First-principles data

At the DFT (PBEsol) level, the band of the O-C stretch of CH3 bonded to O (2 modes per cell) at the reacting site after the step N-H* + Si(nPr)(OMe)3 → N-Si(nPr)(OMe)2* + MeOH on (0001)-oriented β-Si3N4 with 6.0 NH2 and 6.0 NH surface species per nm² (in-plane cell area of 1.5 nm²) (remark: not checked against measurements; the product may have lower forms; rough, from few k-points) shows an infrared intensity (per cell, summed over both in-plane directions) of 330 km/mol. According to HISS, S_N at an interfacial N dangling bond with Ga2Al back-bonds in SiO2 on the polar faces of Al0.25Ga0.75N (1.1 Å inside Al0.25Ga0.75N from interface 2, SiO2/Al0.25Ga0.75N on the (000-1) N face) (remark: one site in one model; not checked against measurements) has a passivation reaction energy (negative if exothermic) exchanging atoms with orthorhombic S8 and N2 molecules (Fermi level at mid-gap of Al0.25Ga0.75N) of -1.54 eV. At the PBEsol on r²SCAN geometries level, Co_i in amorphous Y2O3 (net charge +2, Fermi energy at midgap, cell average over ground-state sites) (remark: not checked against measurements; a learned potential made the glass; the glass settled further in some cells) shows a solution energy (against bulk Co) of 1.54 eV and a solution energy (against a free Co atom) of -4.28 eV. According to PBE0-D3(BJ) on r²SCAN+rVV10 geometries, the reaction Ta-O + HBr → Ta-Br + H-O of one molecule with one Ta-O bond in Ta2O5 in non-crystalline form (for one 2.01 Å Ta–O bond chosen for its low-energy transition state, attacked Ta coordinated by 5 O, leaving O by 3 Ta, Ta–O–Ta angles 100° and 141° to that bond) (remark: a learned potential made the glass) has a calculated gap of the cell at Γ (before the molecule comes) of 5.52 eV and a calculated gap of the cell at Γ (with the molecule beside it, before it reacts) of 4.92 eV. At the LAK on r²SCAN geometries level, an In atom (bonded to 5 O; 2.75 Å from the defect) at interstitial H (charge -1; as H on metal; nearest metals Zn at 1.7 Å, In at 2.0 Å, In at 2.8 Å, Zn at 3.1 Å and Ga at 3.4 Å) in amorphous In-Ga-Zn-O (In:Ga:Zn = 1:1:2) (remark: such values missed their lab check, which had only other elements; a learned potential made the glass; usually not the lowest form at this charge; the sign means little, as η is near 1) shows a quadrupole coupling C_Q of ¹¹⁵In of -210 MHz. At the PW6B95-D3(BJ)//ωB97X-D3(BJ) level, the gas-phase ligand exchange Sb(N(CH3)2)3 + AlCl3 → Sb(N(CH3)2)2Cl + Al(N(CH3)2)Cl2 (remark: not checked against measurements) shows a reaction enthalpy at 298 K of -35.2 kJ/mol. At the optB88-vdW//rev-vdW-DF2 level, the reaction 7/2 W(s) + SiH(CH3)3(g) → 1/2 WSi2(s) + 3 WC(s) + 5 H2(g) (remark: not checked against measurements) shows an electronic reaction energy of 0.62 eV, a reaction free energy with each gas at 1 bar (200 °C) of -2.13 eV, a reaction free energy with each gas at 1 bar (300 °C) of -2.52 eV and a reaction free energy with each gas at 1 bar (400 °C) of -2.91 eV. At the optB86b-vdW level, an antiparallel CdI2-type ZnBr2 bilayer along the AbC AcB → AbC BaC sliding path (stacking listed bottom to top, anions in uppercase) (remark: not checked against measurements) shows a lattice constant (fixed at the lone layer's) of 3.734 Å, a change in the electrostatic potential step (vacuum above minus below) of -11.8 mV, a switchable 2D polarization (half the magnitude of the change in the vertical dipole per area) of 0.052 pC/m, a 2D elastic constant C11 of one layer of 40.6 N/m and a 2D elastic constant C12 of one layer of 15.4 N/m. According to HSEsol, a Ca-for-Ga substitution adjacent to a Si-for-Ga substitution in beta-Ga2O3 (C2/m) (global-minimum configuration found for each charge state) (remark: not checked against measurements) has a relaxation volume (charge 0) of 7.3 Å³, a slope of the formation energy with tensile biaxial strain in the (001) plane (charge 0) of -163 meV/% and a slope of the formation energy with tensile strain under uniaxial stress along [100] (charge 0) of -46 meV/%. According to PBE0-D3(BJ)//ωB97X-D3(BJ), the NbCl5⁺ + pyridine + 2 e⁻ channel of gas-phase electron-impact ionization of NbCl5(py) (py: pyridine) (remark: not checked against measurements) has a thermochemical threshold energy at 0 K of 11.15 eV. According to RPBE//rev-vdW-DF2, decomposition of adsorbed Al(C2H5)2F to adsorbed Al(C2H5)F and adsorbed C2H5 on Al/Ru-terminated RuAl(110) (remark: this method puts whole depositions too far uphill) has a reaction energy (each species adsorbed separately) of -0.23 eV. According to HISS, a C-for-O substitution in bixbyite In2O3 (M_tot = 1 μ_B at q = +5, M_tot = 0 μ_B at q = +4, metastable state at q = +4) (remark: it has rearranged away from the named sites; one charge is never the lowest (negative U); the same atoms are lower as another defect; an unsure charge correction; the host also self-traps holes; such barriers missed their lab check, and real ones can be far lower) has a classical capture barrier from the configuration-coordinate curves (hole capture at charge +4) of 0.23 eV. According to RPBE on rescaled r²SCAN geometries, Cl trapped at a vacancy of Nb in Nb4N3 (I4/mmm) (lowest-energy Nb site, Cl coordinated by 5 Nb and 8 N, vacancy formation energy included, Cl from HCl with H2 released, Nb referenced to the pure element) (remark: not checked against measurements) has a solution energy (without zero-point energy) of 2.72 eV and a solution energy (with zero-point energy from r2SCAN) of 2.73 eV. At the PBEsol on r²SCAN geometries level, vacancy-mediated migration of Re in TaN (P-62m) (Ta-site substitutional–vacancy pair, vacancy also on the Ta site) (remark: not checked against measurements; may not be converged with the cell's size) shows a solute-vacancy binding energy (positive if they attract) of 0.67 eV. According to G0W0@ωB97X-D3(BJ)//ωB97X-D3(BJ), gaseous Ru(acac)(CO)2 (name: (acetylacetonato)dicarbonylruthenium) (remark: not checked against measurements) has a binding energy of occupied level 1 (counted from the highest, with levels of like energy grouped) of 8.5 eV, a binding energy of occupied level 2 (counted from the highest, with levels of like energy grouped) of 8.6 eV, a binding energy of occupied level 3 (counted from the highest, with levels of like energy grouped) of 9.0 eV, a binding energy of occupied level 4 (counted from the highest, with levels of like energy grouped) of 9.3 eV, a binding energy of occupied level 5 (counted from the highest, with levels of like energy grouped) of 9.3 eV and a binding energy of occupied level 6 (counted from the highest, with levels of like energy grouped) of 9.6 eV. At the RPBE//rev-vdW-DF2 level, NbCl5(a) → NbCl4(a) + Cl(a) on Si-terminated NbSi2(10-12) predosed to a coverage of 5.2 I atoms/nm² (in-plane cell area 1.53 nm²) (remark: only an estimate, as no saddle converged; the reactant is unbound in this method, so this means little) shows an activation barrier from the adsorbed reactant of 0.35 eV.